crystal, space group, functional, remark, ΔH_mix relative to Sr2MgTeO6 (C2/m) and Ca2MgTeO6 (C2/m) [meV per atom]
MgCaSrTeO6, Cm, SevenNet-0+D3(BJ) (machine-learned potential), doubtful: the cell and its end members may not have kept one structure, 9.154